First-principles data

trigonal V<sub>3</sub>S<sub>2</sub>Te<sub>4</sub> (P3m1), spin-unpolarized
functional: r2SCAN+rVV10
density of electronic states g(E) within roughly 0.4 eV on either side of the Fermi level: 0.855 states/eV per atom

monoclinic GaAl<sub>5</sub>P<sub>4</sub>As<sub>2</sub> (Cm)
functional: rSCAN
remark: doubtful: it includes the strain energy of another functional's geometry
formation energy from the elements: -0.68 eV atom⁻¹